formula & space group & system & theory & remark & result \\
\hline
alpha-SnO & P4/nmm & potassium at an interstitial site (K$_\text{i}$), using elemental reference phases for the atomic chemical potentials & DFT-HSE06 & an unsure finite-size correction; a lower state may be missing; not checked against measurements & energy of defect formation with the Fermi level at the gap centre 2.98 eV; favored charge state for the Fermi level at the gap center 1 e; defect formation energy ΔH$_D$,q (q = +1, E$_F$ = E$_V$) 2.81 eV \\
Ta$_2$N & P$\bar{3}$1m & tantalum vacancy (V$_\text{Ta}$) diffusion, native-atom diffusion, not impurity diffusion & RPBE on r²SCAN geometries & not checked against measurements; activation energies built on it missed their lab check & migration energy in the (001) plane 3.48 eV; upper bound on the migration barrier for three-dimensional diffusion 4.17 eV \\
gaseous ScCp2Me & - & - & PBE0-D3(BJ) & - & molecular dipole moment 1.61 D; orbital energy of the HOMO -6.27 eV; calculated H-L gap 4.90 eV; zero-point vibrational energy (ZPVE) 531.5 kJ mol⁻¹; S° at T = 298 K 454 J/(mol K); harmonic wavenumber of the most intense infrared absorption 807 cm-1 \\
Al$_3$Sc & Pm$\bar{3}$m & fluorine at an interstitial site (F$_\text{i}$), another low-energy configuration, F with 2 neighboring Al, 1.48 Å from the closest Al site of the perfect crystal & DFT-r2SCAN & rough, from a coarse k-mesh & relaxation volume ΔV$_{rel}$ 13.0 Å3 \\
bare IrO2(110) & - & surface Ir atom (bonded to 5 O; 1.3 Å below the surface's top heavy atom; one of 6 alike) & RPBE ΔSCF on r²SCAN+rVV10 geometries & its lab check passed, but had no case like this; the thin slab distorts & ΔE$_B$(Ir 4f7/2) relative to the substrate line -0.62 eV \\
Si-N cleavage reaction in silicon nitride wet etching by aqueous OH⁻ (model cluster Si(NHSiH$_3$)(OH)$_2$-NHSiH$_3$) & - & 3 additional explicit water molecules, 1 M etchant, associative mechanism & r²SCAN-D4/SMD//B3LYP-D4 & this method missed its lab check; ωB97M-V's Si-N barriers are far below those from measured etch rates & activation free energy at 25 °C (largest rise from the reactants or any earlier minimum) 64.8 kJ mol⁻¹; decadic logarithm of the Eyring–Polanyi rate per bond in s⁻¹ at 25 °C with etchant at 1 mol dm⁻³ 1.4 \\
La-doped rocksalt AlN with 8.33% of the cation sites substituted & - & unstressed, disorder represented by a single Al$_{44}$La$_4$N$_{48}$ quasirandom cell & DFT-PBEsol & the same calculation in r2SCAN+rVV10 missed its lab check & energy above the wurtzite phase 343.4 meV per formula unit \\
pair of neutral S and Au atoms in vacuum & - & minimum-energy electronic state among those found & scalar-relativistic r²SCAN & - & highest occupied one-electron energy level at an internuclear separation of 1.3 Å -5.25 eV; highest occupied one-electron energy level at an internuclear separation of 1.4 Å -5.22 eV; highest occupied one-electron energy level at an internuclear separation of 1.5 Å -5.24 eV; highest occupied one-electron energy level at an internuclear separation of 1.6 Å -5.30 eV; highest occupied one-electron energy level at an internuclear separation of 1.8 Å -5.46 eV; highest occupied one-electron energy level at an internuclear separation of 2 Å -5.62 eV \\